Simulation summary

ordered Hg₀.₅Cd₀.₅Se₀.₅S₀.₅ (R3m) by HSE06 + spin-orbit coupling → ratio of electrical conductivity to relaxation time at 300 K without doping 1.1e-05 ×10¹⁸ per Ω m s, ratio of electrical conductivity to relaxation time at 600 K without doping 0.0099 ×10¹⁸ per Ω m s, ratio of electrical conductivity to relaxation time at 900 K without doping 0.13 ×10¹⁸ per Ω m s
W₂MoS₆ (P3m1) by r²SCAN + spin-orbit coupling (remark: The undoped crystal's own electrons and holes change the coefficient by 10 μV/K or more up to 10¹⁸ per cm³ at 900 K, and the second set's often at heavier doping and lower temperature too. Those values hang on the gap, and on giving electrons and holes the same relaxation time. r2SCAN usually makes a gap too narrow. HSE06 gives these bands a gap of 1.35 eV) → ratio of electrical conductivity to relaxation time at 600 K without doping 0.00035 ×10¹⁸ per Ω m s, ratio of electrical conductivity to relaxation time at 900 K without doping 0.015 ×10¹⁸ per Ω m s
LiSmCu₂P₂ (P-3m1) by r²SCAN + spin-orbit coupling (remark: The undoped crystal's own electrons and holes change the coefficient by 10 μV/K or more up to 10²¹ per cm³ at 300 K, up to 10²¹ at 600 K and up to 10²¹ at 900 K, and the second set's often at heavier doping and lower temperature too. Those values, of which some even have their sign reversed, hang on the overlap, and on giving electrons and holes the same relaxation time. r2SCAN can close a real gap. In the DFT code and without spin-orbit coupling, HSE06 gives these bands no gap) → ratio of electrical conductivity to relaxation time at 300 K without doping 84 ×10¹⁸ per Ω m s, ratio of electrical conductivity to relaxation time at 600 K without doping 87 ×10¹⁸ per Ω m s, ratio of electrical conductivity to relaxation time at 900 K without doping 91 ×10¹⁸ per Ω m s
InAlO2 (R-3m) by HSE06 + spin-orbit coupling → intrinsic σ/τ along the a axis at 300 K 0.014 ×10¹⁸ per Ω m s, intrinsic σ/τ along the a axis at 600 K 1.1 ×10¹⁸ per Ω m s, intrinsic σ/τ along the a axis at 900 K 5.9 ×10¹⁸ per Ω m s, undoped conductivity σ along lattice vector c divided by scattering time τ at 300 K 0.00028 ×10¹⁸ per Ω m s, undoped conductivity σ along lattice vector c divided by scattering time τ at 600 K 0.030 ×10¹⁸ per Ω m s, undoped conductivity σ along lattice vector c divided by scattering time τ at 900 K 0.16 ×10¹⁸ per Ω m s
BaMg₂Bi₂ (P-3m1) by r²SCAN + spin-orbit coupling (remark: The undoped crystal's own electrons and holes change the coefficient by 10 μV/K or more up to 10¹⁸ per cm³ at 600 K and up to 10¹⁹ at 900 K, and the second set's often at heavier doping and lower temperature too. Those values hang on the gap, and on giving electrons and holes the same relaxation time. r2SCAN usually makes a gap too narrow. HSE06 gives these bands a gap of 0.50 eV) → ratio of electrical conductivity to relaxation time at 300 K without doping 0.00012 ×10¹⁸ per Ω m s, ratio of electrical conductivity to relaxation time at 600 K without doping 0.050 ×10¹⁸ per Ω m s, ratio of electrical conductivity to relaxation time at 900 K without doping 0.48 ×10¹⁸ per Ω m s
Ag₂HgSI₂ (Cmc2₁) by r²SCAN + spin-orbit coupling → ratio of electrical conductivity to relaxation time at 900 K without doping 0.00022 ×10¹⁸ per Ω m s
Ag2ZnSnS4 (I-42m) by HSE06 + spin-orbit coupling → ratio of electrical conductivity to relaxation time at 900 K without doping 0.0017 ×10¹⁸ per Ω m s
BiCu₂AlSe₄ (I-42m) by HSE06 + spin-orbit coupling → ratio of electrical conductivity to relaxation time at 300 K without doping 0.0022 ×10¹⁸ per Ω m s, ratio of electrical conductivity to relaxation time at 600 K without doping 0.22 ×10¹⁸ per Ω m s, ratio of electrical conductivity to relaxation time at 900 K without doping 1.2 ×10¹⁸ per Ω m s